Calculations on Ta2AgAl3 (space group P6_3/mmc, no. 194) with PBEsol yield a heat of formation of -0.24 eV per atom.

With PET-MAD-S 1.6 (machine-learned potential), we obtain for Y4Rh2Au (space group R-3m) a heat of formation of -0.78 eV per atom.

Calculations on YSeF (space group P6_3/mmc, no. 194) with HSE06 yield a heat of formation of -3.10 eV per atom.

Calculations on W5As4 (space group I4/m, no. 87) with rVV10 (remark: doubtful: it includes the strain energy of another functional's geometry) yield a heat of formation of 0.11 eV per atom.

Calculations on NbMo3 (space group Fm-3m, no. 225) with SevenNet-0 (machine-learned potential) yield a heat of formation of -0.14 eV per atom.

With rMS-RPBEl, we obtain for Zr4N5 (space group C2/m, no. 12) (remark: doubtful: it includes the strain energy of another functional's geometry) a heat of formation of -1.51 eV per atom.

Calculations on Fe2Ni7 (space group P-31m) with PBEsol yield a heat of formation of -0.03 eV per atom.

With PET-MAD-S 1.6 (machine-learned potential), we obtain for ordered WGe0.2Si1.8 (space group I4mm, no. 107) a heat of formation of -0.26 eV per atom.